Computed values

D022 TiAl3 [I4/mmm], (112) surface, ending in TiAl3 over TiAl3 by r²SCAN -> direction-averaged surface stress (tensile positive) 1.5 N/m
ScFe₆Ge₄(101̄1) surface [R3̄m, no. 166], terminated by half a layer of Sc over FeGe by r²SCAN -> direction-averaged surface stress (tensile positive) 1.6 N/m
rhombohedral perovskite BiAlO₃, nitrogen substitutional on oxygen by r²SCAN with HSE06 band edges -> emission FWHM at 300 K for electron capture in charge state 0 0.57 eV
CsCl-type ScCu(110) surface, terminated by ScCu over ScCu by r²SCAN -> change in distance of the outermost Cu atoms from the slab midplane on relaxation -0.25 Å, change in distance of the outermost Sc atoms from the slab midplane on relaxation 0.06 Å
half-Heusler HfRhSb [F-43m], (110) surface, ending in HfRhSb over HfRhSb by r²SCAN -> E_surf 1.7 J/m^2
β-tellurium dioxide [Pbca, no. 61], chlorine substitutional on oxygen, 8c site at fractional coordinates (0.21, 0.08, 0.67), growth optimized for forming this defect by r²SCAN+rVV10 with HSE06 band edges -> formation energy in the +1 charge state with the Fermi level at the valence band maximum -0.51 eV, formation energy in the 0 charge state with the Fermi level at the valence band maximum 2.27 eV, formation energy in the -1 charge state with the Fermi level at the valence band maximum 4.79 eV
ytterbium hexaboride(110) surface [Pm3̄m, no. 221], terminated by half a layer of YbB₂ over 2 B by r²SCAN -> E_surf 2.2 J/m^2
Ca₃Ga₂Si₃O₁₂(110) surface [Ia3̄d, no. 230], terminated by half a layer of Ga₂O₂ over O, 2 O, CaSi, 2 O, CaSi, 2 O, CaSi, 2 O, O, Ga₂O₂ and O, from the bulk band edges by r²SCAN -> ionization potential 7.3 eV